Simulation summary

the gas-phase reaction [Mg(NEtMe)2]2 → 2 Mg(NEtMe)2 was studied in a collision-limit estimate on PBE0-D3(BJ) (remark: not checked against measurements), where its upper limit of log10 k∞ (k∞ in s⁻¹) at 200 °C equals -7.7, its upper limit of log10 k∞ (k∞ in s⁻¹) at 300 °C equals -2.8 and its upper limit of log10 k∞ (k∞ in s⁻¹) at 400 °C equals 0.6.
Within a collision-limit estimate on ωB97M-V//PBE0-D3(BJ), the gas-phase reaction GaHI2 → GaI2 + H (remark: not checked against measurements) is found to have an upper limit of log10 k∞ (k∞ in s⁻¹) at 200 °C of -16.4, an upper limit of log10 k∞ (k∞ in s⁻¹) at 300 °C of -10.6 and an upper limit of log10 k∞ (k∞ in s⁻¹) at 400 °C of -6.6.
the gas-phase reaction ZnMeEt → ZnMe + Et was studied in a collision-limit estimate on r²SCAN-D4//PBE0-D3(BJ) (remark: not checked against measurements), where its upper limit of log10 k∞ (k∞ in s⁻¹) at 200 °C equals -10.0, its upper limit of log10 k∞ (k∞ in s⁻¹) at 300 °C equals -5.0 and its upper limit of log10 k∞ (k∞ in s⁻¹) at 400 °C equals -1.5.
the gas-phase reaction Hf(NH2)3(NMe2) → Hf(NH2)3 + NMe2 was studied in a collision-limit estimate on PBE0-D3(BJ) (remark: not checked against measurements; a structure keeps a stray imaginary mode), where its upper limit of log10 k∞ (k∞ in s⁻¹) at 200 °C equals -21.4, its upper limit of log10 k∞ (k∞ in s⁻¹) at 300 °C equals -14.4 and its upper limit of log10 k∞ (k∞ in s⁻¹) at 400 °C equals -9.4.